Simulation summary

rev-vdW-DF2 run on Ta(NH2) adsorbed on the nitrogen-terminated (10-11) face of epsilon-phase TaN finished: shortest bond from adsorbate Ta to surface N = 1.98 Å, shortest bond from adsorbate Ta to surface Ta = 2.78 Å, shortest bond from adsorbate N to surface Ta = 2.42 Å, Ta-N bond length within the adsorbate = 2.09 Å, N-H bond length within the adsorbate = 1.02 Å